DFT results

Compound	Space group	System	Method	Result	observed
Ga7Re(BF4)8	P1	-	HSEsol	density 3.05 g/cm³; energy above competing phases 156 meV/atom	-
ErBi2O4Cl	P4/mmm	-	HSE	density 8.61 g/cm³; energy above competing phases -65 meV/atom	-
HfTaSe4	#12	-	r²SCAN	density 7.57 g/cm³; energy above competing phases 48 meV/atom; cohesive energy 5.27 eV/atom; states at Fermi level 0.35 per eV per atom	-
Ta6Mo	#12	-	r²SCAN+rVV10	density 16.01 g/cm³; energy above competing phases 6 meV/atom; cohesive energy 8.07 eV/atom; states at Fermi level 1.03 per eV per atom	-
MgIn2Ge3Te2	#5	-	r²SCAN	density 4.91 g/cm³; energy above competing phases 198 meV/atom; cohesive energy 3.03 eV/atom	-
HoAuTeS	#156	-	r²SCAN+rVV10	density 8.21 g/cm³; energy above competing phases 234 meV/atom	-
AgAu5Al	#123	-	r²SCAN	density 14.87 g/cm³; energy above competing phases 2 meV/atom; cohesive energy 3.54 eV/atom; states at Fermi level 0.26 per eV per atom	-
RbCu2Sb2	#139	-	r²SCAN	density 6.29 g/cm³; energy above competing phases 89 meV/atom; cohesive energy 2.89 eV/atom; states at Fermi level 0.31 per eV per atom	-
Mg5TeS4	#139	-	r²SCAN	density 3.21 g/cm³; energy above competing phases 97 meV/atom; cohesive energy 3.72 eV/atom	-
Zn2AlO2N	#36	-	r²SCAN+rVV10	density 5.04 g/cm³; energy above competing phases 21 meV/atom; cohesive energy 4.66 eV/atom	-
Bi8PtGe7Se20	Cm	-	r²SCAN+rVV10	density 7.08 g/cm³; energy above competing phases 106 meV/atom; cohesive energy 3.31 eV/atom	-
Mg3CuZn2Sn3	#156	-	r²SCAN	density 5.52 g/cm³; energy above competing phases 9 meV/atom; cohesive energy 2.58 eV/atom; states at Fermi level 0.19 per eV per atom	-
BaPbOTe	#62	-	r²SCAN+rVV10	density 7.05 g/cm³; energy above competing phases -28 meV/atom; cohesive energy 4.44 eV/atom	-
hexagonal titanium diboride	-	non-spin-polarized	r²SCAN	density 4.52 g/cm³; cohesive energy 6.80 eV/atom; states at Fermi level 0.124 per eV per atom	TiB2 (P6/mmm): cohesive energy 435 kcal/mol (298 K); TiB2 (hexagonal, hP3, P6/mmm): density 4.5 g/cm³
Cu2SnTe3	Imm2	-	r²SCAN+rVV10	density 6.16 g/cm³; energy above competing phases 18 meV/atom; cohesive energy 3.36 eV/atom; states at Fermi level 0.07 per eV per atom	Cu2SnTe3 (phase not stated): density 6.31 g/cm³ (X-ray)
cubic perovskite CsCaF3	Pm-3m	-	r²SCAN	density 4.14 g/cm³; energy above competing phases -11 meV/atom; cohesive energy 4.82 eV/atom	-
Sr2Bi2Te5	#164	-	r²SCAN+rVV10	density 6.30 g/cm³; energy above competing phases 37 meV/atom; cohesive energy 3.39 eV/atom	-
Ca2Ga2O5	#46	-	r²SCAN	density 4.58 g/cm³; energy above competing phases 9 meV/atom; cohesive energy 5.30 eV/atom	-
Ti3Ta2C4	#12	-	r²SCAN	density 8.78 g/cm³; energy above competing phases 8 meV/atom; cohesive energy 7.63 eV/atom; states at Fermi level 0.26 per eV per atom	-
EuMg2As2	#164	-	r²SCAN	density 4.80 g/cm³; energy above competing phases -131 meV/atom; cohesive energy 3.42 eV/atom; states at Fermi level 0.09 per eV per atom	-
CePdSb	#194	-	r²SCAN	density 8.20 g/cm³; energy above competing phases -84 meV/atom; cohesive energy 4.73 eV/atom	-
CaY2O4	#62	-	r²SCAN	density 4.85 g/cm³; energy above competing phases 60 meV/atom; cohesive energy 6.72 eV/atom	-
Sr3Pd2Cu	#62	-	r²SCAN	density 5.37 g/cm³; energy above competing phases 18 meV/atom; cohesive energy 3.35 eV/atom; states at Fermi level 0.52 per eV per atom	-
TiPt8	#139	-	r²SCAN+rVV10	density 19.81 g/cm³; energy above competing phases -39 meV/atom; cohesive energy 6.48 eV/atom; states at Fermi level 0.96 per eV per atom	-